DFT results

r²SCAN run on CaMg4Sn3 (space group P4/mmm) finished: real relative permittivity (n² − k²) at 633 nm = 23, imaginary dielectric function ε2(633 nm) = 20
r²SCAN run on TiNbGeC (space group P-6m2) finished: real relative permittivity (n² − k²) at 633 nm = 1.2, imaginary dielectric function ε2(633 nm) = 17
r²SCAN run on PrCuGe₂ (space group Cmcm) finished: real relative permittivity (n² − k²) at 633 nm = -3.7, imaginary dielectric function ε2(633 nm) = 23
r²SCAN run on HfIrPdGa (space group F4̄3m) finished: real relative permittivity (n² − k²) at 633 nm = 6.0, imaginary dielectric function ε2(633 nm) = 9.1
r²SCAN run on Zr₆AuGa (space group Pm3̄) finished: real relative permittivity (n² − k²) at 633 nm = -19, imaginary dielectric function ε2(633 nm) = 28
r²SCAN run on LaRu₄P₁₂ (space group Im3̄) finished: real relative permittivity (n² − k²) at 633 nm = 23, imaginary dielectric function ε2(633 nm) = 5.4
r²SCAN run on TiIr2Ga2 (space group Pmmn) finished: real relative permittivity (n² − k²) at 633 nm = 6.1, imaginary dielectric function ε2(633 nm) = 24
r²SCAN+rVV10 run on TiSb3S8 (space group R-3m) finished: real relative permittivity (n² − k²) at 633 nm = 5.8, imaginary dielectric function ε2(633 nm) = 3.3
r²SCAN run on Mg₆RhPd (space group I4/mmm) finished: real relative permittivity (n² − k²) at 633 nm = -8.7, imaginary dielectric function ε2(633 nm) = 14
r²SCAN run on Co₂AlB₂ (space group P4/mbm) finished: real relative permittivity (n² − k²) at 633 nm = -0.03, imaginary dielectric function ε2(633 nm) = 9.9
r²SCAN run on VSi (space group P2₁3) finished: real relative permittivity (n² − k²) at 633 nm = 2.1, imaginary dielectric function ε2(633 nm) = 20
r²SCAN run on BaTiPt (space group P4/nmm) finished: real relative permittivity (n² − k²) at 633 nm = 3.4, imaginary dielectric function ε2(633 nm) = 13
r²SCAN+rVV10 run on La3BiN (space group P63/mmc) finished: real relative permittivity (n² − k²) at 633 nm = 2.5, imaginary dielectric function ε2(633 nm) = 6.9
r²SCAN run on CoNiP (space group F-43m) finished: real relative permittivity (n² − k²) at 633 nm = -4.5, imaginary dielectric function ε2(633 nm) = 17
r²SCAN run on MgAg₅Al₂ (space group I4/mmm) finished: real relative permittivity (n² − k²) at 633 nm = -8.1, imaginary dielectric function ε2(633 nm) = 21
r²SCAN run on Y₂Pd₄CuGa₃ (space group P4̄m2) finished: real relative permittivity (n² − k²) at 633 nm = -11, imaginary dielectric function ε2(633 nm) = 12